Simulation summary

crystal & case & functional & remark & Hirshfeld magnetic moment of Ca [Bohr magnetons] & net magnetic moment (spin) [Bohr magnetons] \\
\hline
single calcium adatom on suspended monolayer ZrS$_2$ (1T polytype) without defects & at its landing site & r²SCAN+rVV10 & the spin state depends on the k-mesh & 0.02 & 2 \\